Calculated properties

1. orthorhombic CdIn(010) in Cmmm, 4.7 Å film: PBE (remark: doubtful) density of states at the Fermi level 0.686 states/eV per atom
2. SnSi4C5 in P3m1, Ge substituting for Si (site 3 of 4), 1 in 12: PBE (remark: doubtful: it includes the strain energy of another functional's geometry) substitution energy 1.1 eV
3. rhombohedral B4N3P in R-3m: PBE+D3 (remark: doubtful: it includes the strain energy of another functional's geometry) formation energy -0.8 eV per atom
4. trigonal TiPt2Se6 in P-3m1, point defect As_{Se} (site 1 of 3), 1 in 24: PBE density of states within about 0.4 eV of the Fermi level 0.316 states/eV per atom
5. cubic LiMg2Ga in Fm-3m, point defect In_{Li}, 1 in 8: r2SCAN+rVV10 (remark: doubtful: it includes the strain energy of another functional's geometry) substitution energy 0.8 eV
6. rhombohedral IrCo6(10-11) in R-3, 4.2 Å film: PET-OMat-S (machine-learned potential) surface energy 2.6 J/m²
7. layered α-LiAlO2(11-20), 11.2 Å film: PBE+D3(BJ) ionization energy 5.8 eV
8. cubic BaSnO3, point defect In_{Ba}, 1 in 8: PBEsol (remark: doubtful) net spin moment of the cell 0.481 μB, largest spin moment on one atom 0.187 μB
9. tetragonal SnWO4(110) in I4_1md, 9.5 Å film: r2SCAN+D3(BJ) (remark: doubtful: the cells may differ in a second way, such as a distortion that only some of them made, so their differences needn't come from the stated change) ionization energy 6.3 eV
10. Al4P2AsSb in R3m, (11-20) surface, 6.0 Å film: HSEsol (remark: doubtful: the step to a band edge, which was taken from another method's bands, may not hold here) computed smallest direct gap 0.557 eV
11. monoclinic Ni3Sn4(001) in C2/m, 5.0 Å film: PBEsol mean distance to the nearest neighbour 2.526 Å, distance between the film's outermost nuclei 2.975 Å, shortest distance between two atoms 2.504 Å
12. trigonal Ga5AlP4As2 in P3m1: PET-MAD-S 1.6 (machine-learned potential) shear modulus (Hill average) 46.88 GPa, Young's modulus (Hill average) 116.4 GPa, elastic constant C11 142.8 GPa, elastic constant C12 48.73 GPa, elastic constant C13 30.49 GPa, elastic constant C33 169.9 GPa
13. tetragonal SnO, atomically thin sheet, 1 layer: PBE+D3 (remark: doubtful: it includes the strain energy of another functional's geometry) formation energy -1.2 eV per atom
14. hexagonal ordered Ti2In0.5Al0.5C in P-6m2, point defect V_{Ti}[0] (site 2 of 2), 32-atom cell: PBE density of states within about 0.4 eV of the Fermi level 0.528 states/eV per atom
15. tetragonal ordered Hf0.75Zr0.25N in I4/mmm, point defect C_{i}[0], 32-atom cell, from the pure elements: LDA (remark: doubtful: it includes the strain energy of another functional's geometry) formation energy 3.8 eV
16. trigonal ordered Hg0.5Zn0.5Se(11-20) in P3m1, 8.3 Å film: PW91 (remark: doubtful: it includes the strain energy of another functional's geometry) surface energy 0.1 J/m²
17. 3R-NbS2 in R3m: rev-vdW-DF2 formation energy -1.2 eV per atom; vs experimental value: NbS2 (phase not stated): formation enthalpy = -356 kJ/mol (298.15 K)
18. WMo2C3 in P-6m2, neutral Mo vacancy, 24-atom cell, from the pure elements: LDA (remark: doubtful: it includes the strain energy of another functional's geometry) formation energy 6.6 eV
19. hexagonal close-packed Y(10-10), 9.3 Å film: r2SCAN (remark: doubtful: it includes the strain energy of another functional's geometry) surface energy 1.1 J/m²
20. β-Si3N4 in P6_3/m, point defect V_{N}[0] (site 2 of 2), 28-atom cell, N-rich: PBE (remark: doubtful: it includes the strain energy of another functional's geometry) formation energy 5.6 eV
21. AuAg3 in P-6m2, Pt substituting for Au, 11.1% Pt: PBEsol lattice constant a 2.865 Å, lattice constant c 9.368 Å, mean distance from the doped site to its 12 nearest neighbours 2.860 Å, change in volume per atom -0.308 %
22. tetragonal AgCu2AuSn2(100) in I4mm, 4.1 Å film: PET-OMAD-S (machine-learned potential) surface energy 0.9 J/m²
23. orthorhombic ordered YAl0.5In0.5N2 in Pmm2: PBEsol volume 12 Å³ per atom
24. monoclinic ordered Hf0.5Zr0.5O2(010) in Pc, 15.1 Å film: PBE ionization energy 7.0 eV